- monoclinic Y4RuPt (space group C2/c, no. 15): DFT-r2SCAN C44 13.1 GPa, C55 27.8 GPa, C66 0.4 GPa, C15 2.7 GPa, C25 10.4 GPa, C35 -4.3 GPa